First-principles data

| Formula | Space group | Theory | Band gap calculated with HISS [eV] | Computed HISS minimum direct gap minus fundamental gap [eV] |
|---|---|---|---|---|
| Cs2Ge4Mg | F-43m | HISS | 1.88 | 0.05 |